Calculated properties

Q: What does DFT (r2SCAN) give for In replacing Al or Ga at the interface of Al$_{0.25}$Ga$_{0.75}$N grown on GaN(0001) (0.71·10¹⁴ at./cm²)?
A: The energy of segregation to the interface from within GaN is -0.06 eV, the energy of segregation to the interface from within Al$_{0.25}$Ga$_{0.75}$N is 0.02 eV and the change in band lineup (Al$_{0.25}$Ga$_{0.75}$N minus GaN) is -0.03 eV.

Task: estimate the DFT (r2SCAN) result for bismuth impurity on the Si site at the C49 TiSi$_{2}$(021)/Si(110) interface (0.6·10¹⁴ at./cm²) (remark: the contact is strongly strained; the reference site may not be converged; an idealized interface; this method failed its lab check).
Answer: E$_{seg}$ (from bulk Si) -1.58 eV and segregation energy E$_{seg}$ referenced to C49-TiSi$_{2}$ bulk (negative = favors interface) -2.20 eV

Task: estimate the hybrid DFT (HSE06) result for Cd in place of Ga or In at the interface of In0.5Ga0.5P on GaAs(001) (1.56×10¹⁴ per cm²).
Answer: energy of segregation to the interface from within GaAs -0.10 eV, energy of segregation to the interface from within In$_{0.5}$Ga$_{0.5}$P -0.20 eV and ΔE for solute transfer (bulk GaAs → bulk In$_{0.5}$Ga$_{0.5}$P) 0.10 eV

Task: estimate the hybrid DFT (HSE06) result for W substituting for Ni at the NiGe(101)/Ge(111) interface (1.79·10¹⁴ at./cm²) (remark: an idealized interface; the same calculation in r2SCAN failed its lab check).
Answer: energy of segregation to the interface from within NiGe -0.56 eV

Task: estimate the hybrid DFT (HSE06) result for Sc substituting for Ti at the TiSi(101)/Si(001) interface (1.69·10¹⁴ at./cm²) (remark: an idealized interface; the same calculation in r2SCAN failed its lab check).
Answer: energy of segregation to the interface from within TiSi -0.15 eV and change in n-type Schottky barrier height (doped − undoped) -0.01 eV

Task: estimate the DFT (r2SCAN) result for C_Si at the PdSi(001)/Si(111) interface (0.65·10¹⁴ at./cm²) (remark: another sort of site lies lower; an idealized interface; this method failed its lab check).
Answer: E$_{seg}$ (from bulk Si) -0.46 eV, energy of segregation to the interface from within PdSi -1.98 eV and change in n-type Schottky barrier height (doped − undoped) 0.00 eV

Task: estimate the DFT (r2SCAN) result for P_Si at the β-Si$_{3}$N$_{4}$/Si(111) interface (1.95·10¹⁴ at./cm²) (remark: another sort of site lies lower; a nearly equal site gives another shift; an idealized interface; this method failed its lab check).
Answer: E$_{seg}$ (from bulk Si) -0.19 eV and dopant-induced potential step at the Si$_{3}$N$_{4}$/Si interface (positive when Si$_{3}$N$_{4}$ bands rise relative to Si) 0.05 eV

Q: What does hybrid DFT (HSE06) give for Bi_Si at the TiSi(111)/Si(001) interface (1.12·10¹⁴ at./cm²) (remark: the reference site may not be converged; a lone dopant may differ; an idealized interface; the same calculation in r2SCAN failed its lab check)?
A: The energy of segregation to the interface from within TiSi is -2.75 eV and the dopant energy difference (TiSi interior minus Si interior) is 1.44 eV.